At the ωB97X-D3(BJ) level, the reaction of Rh(CH2CHCH2)3 with HBr to form Rh(CH2CHCH2)2Br and CH3CHCH2 in the gas phase shows a length of the newly formed Rh–Br bond in the first product of 2.47 Å, a BO_Mayer(Rh–Br) of the new bond in product 1 of 0.78, a charge on Rh in the first product from Hirshfeld population analysis of 0.36 e, a H-C distance (new bond, second product) of 1.10 Å and a Mayer bond order of the second product's new hydrogen–carbon bond of 0.96.